Relaxed structures from a DFT study of Co on Ga's site at the perfect basal screw dislocation in GaN (P63mc)

They can include metastable forms and reference structures, such as a clean host or a free molecule. Learned potentials proposed many of the starting structures, and made any amorphous part.

The defect in the dipole's cell (CoGa287N288, net moment 4 μB), relaxed in r2SCAN:
576
Lattice="16.6421 -15.5336 1.5917 16.5744 15.5336 -1.592 0 0 12.7345" pbc="T T T"
N 23.268 7.436 -0.691
Ga 10.365 8.082 -0.625
N 12.206 7.449 -0.474
Ga 21.432 8.089 -0.517
N 21.436 10.042 -0.496
Ga 12.21 10.668 -0.487
N 21.426 4.872 -0.403
Ga 12.22 5.499 -0.416
N 17.737 7.458 -0.407
Ga 15.897 8.091 -0.398
N 15.899 10.041 -0.402
Ga 17.738 10.68 -0.397
N 15.905 4.865 -0.312
Ga 17.74 5.509 -0.322
N 17.734 12.631 -0.323
Ga 15.895 13.266 -0.299
N 12.205 2.262 -0.182
Ga 21.396 2.92 -0.231
N 17.725 2.275 -0.132
Ga 15.893 2.915 -0.143
N 15.929 -0.318 0.139
Ga 17.758 0.328 0.117
N 21.441 -0.325 0.216
Ga 12.241 0.316 0.182
N 3.859 2.275 0.207
Ga 29.73 2.912 0.184
N 17.77 -2.903 0.327
Ga 15.93 -2.268 0.301
Ga 23.247 0.345 0.308
N 25.993 2.245 0.343
N 12.246 -2.919 0.39
Ga 21.46 -2.274 0.426
N 10.43 -0.325 0.378
Ga 10.413 -2.269 0.532
N 23.298 -2.896 0.636
Ga 7.61 2.903 0.563
N 7.613 4.852 0.612
Ga 26.047 5.488 0.623
N 10.404 -5.501 0.652
Ga 23.309 -4.85 0.659
N 27.012 -5.5 0.941
Ga 6.701 -4.85 0.936
Ga 24.201 8.081 0.88
N 6.69 -2.894 0.964
Ga 24.21 2.897 1.033
N 24.218 4.848 0.98
Ga 9.444 5.489 0.966
N 9.431 7.442 0.953
Ga 27.02 -2.269 1.061
N 20.5 7.46 1.09
Ga 13.134 8.086 1.125
N 13.137 10.035 1.11
Ga 20.505 10.679 1.112
N 28.853 -2.918 1.202
Ga 4.854 -2.271 1.174
N 27.034 -0.325 1.213
N 9.393 2.247 1.245
N 13.147 4.859 1.2
Ga 20.5 5.511 1.19
N 14.975 7.453 1.194
Ga 18.661 8.095 1.178
N 18.664 10.045 1.186
Ga 14.975 10.675 1.192
Ga 6.644 0.35 1.317
N 18.663 4.872 1.277
Ga 14.982 5.503 1.267
N 14.974 12.625 1.277
Ga 18.658 13.267 1.276
N 4.838 -0.32 1.39
Ga 28.845 0.317 1.408
N 20.46 2.272 1.4
Ga 13.136 2.911 1.401
Ga 18.641 2.922 1.441
N 32.534 -0.317 1.452
Ga 1.147 0.328 1.479
N 14.969 2.27 1.465
N 14.992 -13.262 1.718
N 18.683 -0.317 1.737
Ga 15.001 0.321 1.714
Ga 18.678 -12.612 1.75
N 13.176 -0.324 1.789
Ga 20.506 0.337 1.756
N 28.808 2.262 1.77
Ga 4.794 2.926 1.839
N 18.697 -10.662 1.911
Ga 15.012 -10.032 1.917
N 15.009 -2.909 1.909
Ga 18.691 -2.267 1.912
Ga 26.982 2.908 1.936
N 13.177 -10.675 1.981
Ga 20.534 -10.021 1.999
N 15.007 -8.081 1.991
Ga 18.694 -7.439 2.009
N 18.697 -5.489 2.001
Ga 15.009 -4.859 1.994
N 20.529 -2.904 2.018
Ga 13.171 -2.273 1.955
N 24.292 -0.316 2.034
Ga 9.446 0.318 1.961
N 6.589 2.242 2.025
N 20.534 -8.073 2.096
Ga 13.167 -7.448 2.058
N 13.171 -5.499 2.074
Ga 20.538 -4.856 2.076
N 9.464 -8.093 2.231
N 9.463 -2.908 2.166
Ga 24.248 -2.259 2.239
N 26.994 4.851 2.174
Ga 6.663 5.489 2.194
Ga 24.236 -7.45 2.304
N 24.242 -5.495 2.273
Ga 9.472 -4.858 2.256
N 7.634 -5.496 2.506
Ga 26.08 -4.858 2.52
Ga 7.64 -2.257 2.545
N 23.268 7.442 2.495
N 26.072 -2.908 2.611
N 10.389 4.85 2.599
Ga 23.27 5.487 2.583
Ga 10.365 8.082 2.558
N 12.207 7.449 2.71
Ga 21.432 8.091 2.667
N 21.436 10.044 2.688
Ga 12.21 10.667 2.696
N 3.921 -2.902 2.765
Ga 29.778 -2.272 2.82
N 7.687 -0.313 2.757
Ga 26.052 0.319 2.814
N 23.195 2.239 2.765
Ga 10.379 2.906 2.835
N 21.429 4.875 2.78
Ga 12.22 5.499 2.768
N 17.738 7.458 2.777
Ga 15.898 8.091 2.786
N 15.9 10.041 2.782
Ga 17.739 10.68 2.786
Ga 21.401 2.924 2.946
N 15.905 4.865 2.873
Ga 17.74 5.509 2.863
N 17.735 12.631 2.86
Ga 15.896 13.266 2.885
N 2.076 -0.316 3.045
N 29.783 -0.323 2.984
Ga 3.901 0.339 3.03
N 12.205 2.262 3.003
Ga 15.892 2.915 3.043
Ga 31.607 0.322 3.062
N 17.722 2.274 3.056
N 17.754 -13.259 3.319
Ga 15.921 -12.618 3.325
N 15.928 -0.318 3.324
Ga 17.756 0.328 3.303
N 21.445 -0.321 3.396
Ga 12.241 0.317 3.366
N 3.859 2.275 3.39
Ga 29.743 2.912 3.37
N 15.936 -10.669 3.495
Ga 17.772 -10.025 3.508
N 17.768 -2.903 3.512
Ga 15.93 -2.268 3.485
Ga 23.252 0.349 3.475
N 26 2.248 3.526
N 21.463 -10.657 3.592
Ga 12.251 -10.034 3.597
N 17.771 -8.075 3.594
Ga 15.931 -7.442 3.583
N 15.934 -5.493 3.587
Ga 17.772 -4.854 3.584
N 12.246 -2.918 3.574
Ga 21.462 -2.271 3.609
N 10.43 -0.325 3.562
N 12.24 -8.084 3.657
Ga 21.465 -7.442 3.703
N 21.469 -5.49 3.684
Ga 12.244 -4.865 3.672
Ga 10.413 -2.269 3.716
Ga 7.609 2.903 3.746
Ga 10.398 -7.451 3.808
N 10.404 -5.499 3.835
Ga 23.309 -4.85 3.843
N 23.298 -2.895 3.82
N 7.613 4.853 3.796
Ga 26.051 5.492 3.808
N 23.302 -8.091 3.874
N 27.013 -5.501 4.125
Ga 6.701 -4.849 4.12
N 6.69 -2.894 4.147
Ga 9.444 5.489 4.15
N 9.431 7.442 4.136
Ga 24.202 8.086 4.064
Ga 27.021 -2.27 4.243
Ga 24.219 2.905 4.22
N 24.222 4.854 4.164
N 20.5 7.461 4.274
Ga 13.135 8.086 4.309
N 13.138 10.034 4.294
Ga 20.504 10.679 4.296
N 28.854 -2.919 4.386
Ga 4.854 -2.271 4.357
N 27.038 -0.325 4.394
N 9.393 2.247 4.428
N 13.148 4.859 4.384
Ga 20.501 5.513 4.373
N 14.975 7.453 4.378
Ga 18.661 8.095 4.361
N 18.664 10.046 4.37
Ga 14.975 10.675 4.375
Ga 6.644 0.35 4.501
N 18.665 4.872 4.46
Ga 14.982 5.502 4.451
N 14.975 12.624 4.461
Ga 18.658 13.268 4.46
N 4.837 -0.32 4.573
N 32.536 -0.318 4.636
Ga 28.849 0.317 4.591
N 20.47 2.275 4.581
Ga 13.137 2.912 4.585
Ga 18.648 2.922 4.624
Ga 1.148 0.328 4.663
N 14.97 2.271 4.651
N 15.001 -13.263 4.903
Ga 18.678 -12.612 4.933
N 18.686 -0.315 4.92
Ga 15.001 0.322 4.899
Ga 20.511 0.34 4.939
N 13.177 -0.323 4.974
N 28.814 2.262 4.953
Ga 4.793 2.926 5.023
N 18.697 -10.661 5.094
Ga 15.015 -10.031 5.101
N 15.009 -2.909 5.093
Ga 13.171 -2.272 5.139
Ga 18.693 -2.266 5.096
Ga 9.446 0.318 5.145
Ga 26.99 2.909 5.116
N 13.18 -10.674 5.165
Ga 20.534 -10.021 5.182
N 15.009 -8.08 5.175
Ga 13.168 -7.447 5.242
Ga 18.695 -7.438 5.193
N 18.698 -5.488 5.185
Ga 15.01 -4.858 5.178
N 20.531 -2.901 5.202
N 24.294 -0.312 5.214
N 6.589 2.242 5.209
N 20.534 -8.072 5.28
N 13.172 -5.498 5.258
Ga 20.539 -4.854 5.259
N 9.464 -2.906 5.349
N 9.465 -8.09 5.415
Ga 9.472 -4.857 5.44
Ga 24.249 -2.256 5.42
N 26.998 4.852 5.357
Ga 6.663 5.489 5.377
Ga 24.235 -7.449 5.487
N 24.242 -5.494 5.456
N 7.634 -5.493 5.69
Ga 26.08 -4.858 5.703
Ga 7.64 -2.257 5.729
N 23.269 7.447 5.677
Ga 10.365 8.083 5.742
N 26.071 -2.908 5.793
N 10.388 4.85 5.782
Ga 23.273 5.494 5.766
N 3.921 -2.902 5.949
N 7.687 -0.313 5.941
N 23.204 2.245 5.941
N 12.206 7.45 5.894
Ga 21.432 8.093 5.851
N 21.436 10.045 5.872
Ga 12.21 10.667 5.88
Ga 29.779 -2.274 6.004
Ga 26.055 0.32 5.992
Ga 10.378 2.906 6.018
N 21.432 4.879 5.963
Ga 12.22 5.499 5.952
Ga 17.742 5.508 6.046
N 17.738 7.458 5.961
Ga 15.898 8.091 5.969
N 15.9 10.041 5.966
Ga 17.738 10.68 5.97
N 17.734 12.631 6.044
Ga 21.41 2.928 6.129
N 15.906 4.864 6.056
Ga 15.895 13.266 6.069
N 2.076 -0.316 6.229
N 29.785 -0.324 6.167
Ga 3.901 0.339 6.214
Ga 31.609 0.321 6.246
N 12.205 2.262 6.186
N 17.731 2.276 6.241
Ga 15.897 2.915 6.227
N 17.757 -13.259 6.503
Ga 15.926 -12.618 6.51
N 15.931 -0.317 6.508
Ga 17.761 0.329 6.487
N 21.45 -0.316 6.579
Ga 12.241 0.317 6.55
N 3.859 2.275 6.575
Ga 29.747 2.913 6.553
N 15.938 -10.669 6.679
Ga 17.774 -10.025 6.692
N 17.771 -2.901 6.697
Ga 15.931 -2.267 6.669
N 10.43 -0.324 6.746
Ga 23.257 0.356 6.658
N 26.006 2.249 6.702
N 21.463 -10.657 6.776
Ga 12.254 -10.033 6.781
N 12.241 -8.083 6.841
N 17.772 -8.075 6.777
Ga 15.932 -7.442 6.767
N 15.935 -5.492 6.771
Ga 17.773 -4.852 6.768
N 12.246 -2.918 6.758
Ga 21.464 -2.267 6.792
Ga 21.465 -7.441 6.887
N 21.47 -5.487 6.868
Ga 12.244 -4.865 6.856
Ga 10.413 -2.269 6.9
Ga 7.609 2.903 6.93
Ga 10.4 -7.449 6.992
N 10.405 -5.498 7.019
Ga 23.31 -4.847 7.027
N 23.301 -2.891 7.003
N 7.613 4.853 6.979
Ga 26.054 5.493 6.991
N 23.302 -8.09 7.058
Ga 24.202 8.086 7.248
N 27.012 -5.499 7.308
Ga 6.701 -4.848 7.304
N 6.69 -2.893 7.331
N 24.225 4.862 7.344
Ga 9.443 5.489 7.333
N 9.43 7.442 7.32
Ga 27.021 -2.272 7.424
Ga 24.231 2.916 7.399
Ga 4.854 -2.271 7.541
N 20.5 7.462 7.457
Ga 13.134 8.086 7.493
Ga 18.661 8.096 7.545
N 13.137 10.035 7.478
Ga 20.504 10.68 7.48
N 28.854 -2.92 7.569
N 27.04 -0.329 7.571
N 9.392 2.248 7.612
N 13.148 4.859 7.568
N 18.667 4.872 7.644
Ga 14.983 5.503 7.634
Ga 20.503 5.514 7.556
N 14.975 7.453 7.561
N 18.664 10.046 7.553
Ga 14.975 10.675 7.559
N 14.973 12.625 7.645
Ga 18.658 13.268 7.644
Ga 6.644 0.35 7.685
N 4.837 -0.319 7.757
N 32.535 -0.318 7.822
Ga 1.147 0.328 7.847
Ga 28.85 0.314 7.772
N 14.97 2.27 7.832
N 20.49 2.279 7.772
Ga 13.137 2.912 7.768
Ga 18.658 2.922 7.81
N 15.004 -13.264 8.087
Ga 18.678 -12.612 8.118
N 18.695 -0.312 8.105
Ga 15.002 0.322 8.082
Ga 20.522 0.343 8.127
N 28.82 2.259 8.133
N 13.177 -0.323 8.157
Ga 4.793 2.926 8.207
N 13.182 -10.674 8.349
N 18.697 -10.661 8.278
Ga 15.016 -10.03 8.285
N 15.009 -2.908 8.276
Ga 13.171 -2.272 8.323
Ga 18.696 -2.263 8.28
Ga 9.445 0.318 8.328
Ga 26.997 2.903 8.29
Ga 20.534 -10.021 8.366
N 15.009 -8.08 8.359
Ga 13.169 -7.447 8.426
Ga 18.695 -7.437 8.376
N 13.172 -5.498 8.442
N 18.7 -5.486 8.368
Ga 15.01 -4.858 8.361
Ga 20.54 -4.85 8.444
N 20.534 -2.896 8.387
N 24.29 -0.303 8.404
N 6.589 2.242 8.393
N 20.534 -8.072 8.464
N 9.463 -2.906 8.533
N 26.998 4.846 8.54
N 9.466 -8.089 8.598
N 24.242 -5.493 8.64
Ga 9.472 -4.857 8.624
Ga 24.246 -2.25 8.606
Ga 6.663 5.489 8.561
Ga 24.236 -7.448 8.671
N 7.635 -5.492 8.874
Ga 26.079 -4.856 8.887
Ga 7.64 -2.257 8.913
N 23.267 7.446 8.859
Ga 10.365 8.083 8.925
N 26.07 -2.904 8.977
N 10.388 4.85 8.966
Ga 23.273 5.489 8.951
Ga 21.432 8.092 9.034
N 3.921 -2.901 9.133
N 7.687 -0.313 9.124
N 23.247 2.27 9.12
N 21.431 4.88 9.147
Ga 12.22 5.499 9.135
N 12.206 7.45 9.077
N 17.738 7.458 9.144
N 15.9 10.041 9.149
N 21.435 10.045 9.055
Ga 12.209 10.668 9.064
Ga 29.777 -2.273 9.188
Ga 26.059 0.312 9.165
Ga 10.378 2.907 9.202
N 15.906 4.865 9.239
Ga 17.741 5.509 9.229
Ga 15.898 8.091 9.153
Ga 17.738 10.68 9.154
N 17.734 12.631 9.228
Ga 21.425 2.936 9.326
Ga 15.895 13.266 9.252
N 2.076 -0.316 9.413
N 29.78 -0.324 9.353
Ga 3.901 0.339 9.398
Ga 31.605 0.321 9.431
N 12.205 2.262 9.369
N 17.727 2.275 9.419
Ga 15.895 2.915 9.408
N 17.756 -13.259 9.688
Ga 15.924 -12.619 9.696
N 15.931 -0.317 9.691
Ga 12.241 0.317 9.733
Ga 17.76 0.329 9.669
Ga 29.738 2.911 9.74
N 21.467 -0.305 9.767
N 3.859 2.275 9.759
N 15.938 -10.669 9.864
Ga 17.773 -10.025 9.876
N 12.246 -2.918 9.941
N 17.77 -2.901 9.878
Ga 15.931 -2.267 9.852
N 10.43 -0.325 9.929
Ga 23.281 0.37 9.872
N 25.991 2.229 9.853
N 21.463 -10.657 9.959
Ga 12.254 -10.035 9.965
N 12.241 -8.084 10.024
N 17.772 -8.075 9.961
Ga 15.932 -7.442 9.951
N 15.935 -5.492 9.955
Ga 12.244 -4.865 10.039
Ga 17.773 -4.852 9.951
Ga 21.469 -2.262 9.977
Ga 21.465 -7.442 10.07
N 21.471 -5.489 10.05
Ga 10.413 -2.269 10.083
Ga 7.609 2.903 10.113
N 23.302 -8.09 10.241
Ga 10.4 -7.451 10.176
N 10.405 -5.499 10.203
Ga 23.309 -4.848 10.21
N 23.302 -2.893 10.187
N 7.613 4.853 10.163
Ga 26.044 5.483 10.171
Ga 24.202 8.081 10.431
N 27.012 -5.499 10.491
Ga 6.701 -4.849 10.488
N 6.69 -2.894 10.515
N 24.217 4.844 10.52
Ga 9.444 5.489 10.517
N 9.431 7.442 10.503
Ga 27.018 -2.269 10.611
Co 24.237 2.879 10.633
N 20.5 7.461 10.641
Ga 4.854 -2.271 10.725
Ga 20.501 5.513 10.741
N 14.975 7.453 10.745
Ga 13.134 8.086 10.676
Ga 18.661 8.095 10.729
N 13.137 10.035 10.661
N 18.664 10.046 10.737
Ga 14.975 10.676 10.742
Ga 20.505 10.679 10.664
N 28.852 -2.918 10.753
N 27.03 -0.324 10.762
N 9.393 2.247 10.796
N 13.147 4.859 10.751
N 18.664 4.873 10.827
Ga 14.982 5.503 10.817
N 14.973 12.625 10.828
Ga 18.658 13.267 10.827
N 4.837 -0.32 10.941
Ga 6.644 0.35 10.868
N 20.473 2.276 10.942
N 32.534 -0.318 11.005
Ga 1.146 0.328 11.03
Ga 28.84 0.318 10.958
N 14.97 2.27 11.014
Ga 13.136 2.912 10.951
Ga 18.649 2.922 10.989
N 14.997 -13.264 11.273
Ga 18.678 -12.612 11.302
N 13.177 -0.323 11.34
N 18.69 -0.315 11.286
Ga 15.001 0.322 11.264
Ga 20.515 0.34 11.306
N 28.787 2.265 11.315
Ga 4.793 2.926 11.391
N 13.179 -10.676 11.534
N 18.697 -10.662 11.462
Ga 15.014 -10.031 11.469
Ga 20.534 -10.021 11.55
N 15.008 -8.081 11.542
Ga 15.009 -4.859 11.545
N 15.009 -2.909 11.459
Ga 13.171 -2.272 11.506
Ga 18.694 -2.265 11.462
Ga 9.445 0.318 11.512
Ga 26.95 2.912 11.478
N 20.534 -8.072 11.647
Ga 13.168 -7.448 11.61
Ga 18.695 -7.438 11.56
N 13.172 -5.499 11.625
N 18.699 -5.488 11.552
Ga 20.539 -4.853 11.625
N 20.532 -2.9 11.565
N 24.291 -0.314 11.595
N 6.589 2.242 11.576
N 9.463 -2.907 11.717
N 26.991 4.85 11.724
Ga 6.663 5.489 11.744
N 9.464 -8.093 11.78
N 24.242 -5.494 11.823
Ga 9.472 -4.858 11.808
Ga 24.248 -2.259 11.791
Ga 24.236 -7.449 11.854
N 7.634 -5.496 12.058
Ga 26.08 -4.858 12.071
Ga 7.64 -2.257 12.096
N 10.389 4.85 12.149
Ga 23.269 5.476 12.129
N 26.071 -2.908 12.163
N 3.921 -2.902 12.316
N 7.687 -0.313 12.308
N 23.176 2.223 12.327
Ga 29.776 -2.271 12.371
Ga 26.049 0.318 12.366
Ga 10.378 2.906 12.385
N 29.779 -0.321 12.534
N 2.076 -0.316 12.596
Ga 3.901 0.339 12.581
Ga 31.604 0.322 12.613
N 17.754 -13.259 12.871
Ga 15.922 -12.618 12.879
N 15.937 -10.669 13.047
N 21.463 -10.657 13.143
Ga 12.249 -10.036 13.147
Ga 17.773 -10.025 13.059
N 17.771 -8.075 13.144
Ga 15.931 -7.443 13.134
N 15.934 -5.493 13.138
Ga 17.773 -4.854 13.135
N 12.239 -8.085 13.208
N 21.469 -5.489 13.234
Ga 12.244 -4.866 13.223
Ga 21.465 -7.442 13.254
N 23.302 -8.091 13.425
Ga 10.398 -7.453 13.359
